{"formula": "NiPd2PtGe2", "sg": "P-4m2, #115", "xc": "PBEsol", "lowest zone-center optical phonon frequency (negative if imaginary) [cm⁻¹]": 77.31, "phonon-limited basal-plane resistivity at room temperature [μΩ-cm]": 25.34, "c-axis ρ_e-ph at room temperature [μΩ-cm]": 34.48, "electron-phonon coupling constant λ": 0.199, "electron mean free path (EMFP) at room temperature [nm]": 15.08}
{"formula": "ReSSe", "sg": "P3m1, #156", "xc": "r²SCAN+D3(BJ)", "lowest zone-center optical phonon frequency (negative if imaginary) [cm⁻¹]": 17.33}
{"formula": "YTeH", "sg": "P-6m2, #187", "xc": "SevenNet-0+D3(BJ) (machine-learned potential)", "lowest zone-center optical phonon frequency (negative if imaginary) [cm⁻¹]": 131.4}
{"formula": "monoclinic barium bismuthate", "sg": "C2/m, #12", "case": "biaxially strained by +1% in the (001) plane", "xc": "SevenNet-l3i5 (machine-learned potential)", "lowest zone-center optical phonon frequency (negative if imaginary) [cm⁻¹]": 39.43}
{"formula": "FeTa5", "sg": "P4/mmm, #123", "case": "+2.4% (100) biaxial strain, out-of-plane dimension fixed", "xc": "HSE06", "lowest zone-center optical phonon frequency (negative if imaginary) [cm⁻¹]": -65.38}
{"formula": "AgZn3", "sg": "Cmmm, #65", "xc": "LDA", "lowest zone-center optical phonon frequency (negative if imaginary) [cm⁻¹]": 91.85}
{"formula": "ZnPt2Au", "sg": "I-4m2, #119", "case": "biaxially strained by -3% in the (001) plane", "xc": "r2SCAN", "lowest zone-center optical phonon frequency (negative if imaginary) [cm⁻¹]": 79.05}
{"formula": "AuBO2", "sg": "Fmmm", "xc": "HSE12s", "lowest zone-center optical phonon frequency (negative if imaginary) [cm⁻¹]": 87.46}
{"formula": "PdCu4La", "sg": "F-43m, #216", "xc": "HSE06", "lowest zone-center optical phonon frequency (negative if imaginary) [cm⁻¹]": 77.06}
{"formula": "scandium oxyorthosilicate", "sg": "Cmc21, #36", "xc": "PBEsol", "lowest zone-center optical phonon frequency (negative if imaginary) [cm⁻¹]": 130.3}
{"formula": "ordered Hg0.4Zn0.6S", "sg": "R3m, #160", "case": "under uniaxial strain of +2% in the [11-20] direction, other dimensions fixed", "xc": "HSE06", "lowest zone-center optical phonon frequency (negative if imaginary) [cm⁻¹]": 25.70}
{"formula": "Zr2CaSeO8", "sg": "Cmmm, #65", "case": "with the lattice vectors of CaZr2TeO8", "xc": "MACE-MPA-0 (machine-learned potential)", "lowest zone-center optical phonon frequency (negative if imaginary) [cm⁻¹]": 79.84}
{"formula": "NiSn", "sg": "P63/mmc", "case": "+1.5% uniaxial strain along [0001]", "xc": "WC", "lowest zone-center optical phonon frequency (negative if imaginary) [cm⁻¹]": 142.8}
{"formula": "SnNiNb", "sg": "F-43m, #216", "case": "P = 3 GPa", "xc": "HSE12s", "lowest zone-center optical phonon frequency (negative if imaginary) [cm⁻¹]": 208.4}
{"formula": "SnS2", "sg": "Pbca", "xc": "PET-MAD-S 1.6 (machine-learned potential)", "lowest zone-center optical phonon frequency (negative if imaginary) [cm⁻¹]": 50.39}
{"formula": "YLi2NaP2", "sg": "P-3m1, #164", "xc": "r2SCAN", "lowest zone-center optical phonon frequency (negative if imaginary) [cm⁻¹]": 135.8, "mean electronic dielectric constant ε_∞": 8.850, "isotropically averaged refractive index n(λ → ∞)": 2.975}